Calculated properties

Calculations on BaCaMnO4 in Fmm2 with ωB97X yield a largest on-site spin moment of 2.877 Bohr magnetons.
Calculations on SrGaTaO5 in C2/c (+1.5% uniaxial strain along [010], other dimensions held) with HSE06 yield a calculated E_g (direct) of 5.209 eV, a strain energy per atom of 2.286 meV per atom and a uniaxial stress σ (positive in tension) of 3.884 GPa.